Crystal, System, Functional, Remark, "Saturation coverage, until sites run out or further molecules gain over 0.7 eV less than the first [molecules per nm²]"
"methylated amorphous SiO2 (a model of SiOCH), with 2.8 Si-CH3 and 1.4 OH per nm²", "inhibitor layer of 1,3-dimethylimidazol-2-ylidene (bound by IMe + H* → C5H9N2*), 1.45 nm² cell", optB88-vdW//r2SCAN+rVV10, r2SCAN+rVV10 missed its lab check on layers' densities and losses; one more molecule would fit; one patch of a glass that a learned potential made; the slab may have a lower form; this layer may not form, 0.7